{"compound": "glassy TiO2", "system": "reaction Ti-O + H2S → Ti-SH + H-O of one molecule with one Ti-O bond, one site selected for a low-lying transition state and product, d(Ti–O) = 2.08 Å, ∠Ti–O–Ti = 143°, attacked Ti with 5 O neighbors, leaving O with 2 Ti", "method": "r2SCAN+rVV10", "remark": "a learned potential made the glass; other bonds change too; includes a lasting rearrangement of the glass", "zero-point correction to the energy of the molecule beside the bond before it reacts (relative to the free gas and the empty glass) [eV]": 0.12}
{"compound": "amorphous In-Ga-Zn-O (In:Ga:Zn = 2:1:2)", "system": "Ga atom (bonded to 4 O; to 5 O without the defect; 2.05 Å from the defect) at an O vacancy holding one H (charge +1; as H on metal; the missing O was bonded to 2 In and 1 Ga; nearest metals In at 2.0 Å, Ga at 2.0 Å, In at 2.1 Å, Ga at 3.2 Å and Zn at 3.6 Å)", "method": "r2SCAN", "remark": "such values missed their lab check; a learned potential made the glass; includes a lasting rearrangement of the glass", "quadrupole coupling C_Q of ⁷¹Ga [MHz]": 21.5, "field-gradient asymmetry η": 0.61}